{"formula": "Fe2TiSi", "sg": "Fm-3m", "case": "(331) surface, no spin", "xc": "DFT-r2SCAN", "surface energy per unit area [J/m2]": 3.34}
{"formula": "CdCl2-type CdBr2", "sg": "R-3m", "case": "(01-18) surface", "xc": "r2SCAN+rVV10", "surface energy per unit area [J/m2]": 0.24}
{"formula": "Sc3AgO", "sg": "Pm-3m", "case": "(211) surface", "xc": "DFT-r2SCAN", "surface energy per unit area [J/m2]": 1.59}
{"formula": "PPt4RhSn", "sg": "P4/mmm, #123", "case": "(111) face", "xc": "DFT-r2SCAN", "surface energy per unit area [J/m2]": 1.51}
{"formula": "Ge2Ni2Sr", "sg": "I4/mmm, #139", "case": "(001) face, spin-unpolarized", "xc": "DFT-r2SCAN", "surface energy per unit area [J/m2]": 1.08}
{"formula": "Ba2Ga2IrPt", "sg": "P-6m2, #187", "case": "(0001) face", "xc": "r2SCAN+rVV10", "surface energy per unit area [J/m2]": 0.92}
{"formula": "Ag4Ba4H2Pd9", "sg": "R-3m, #166", "case": "(0001) face", "xc": "DFT-r2SCAN", "surface energy per unit area [J/m2]": 0.27}
{"formula": "BBa3BiO3", "sg": "P-421m, #113", "case": "(100) face", "xc": "r2SCAN+rVV10", "surface energy per unit area [J/m2]": 0.61}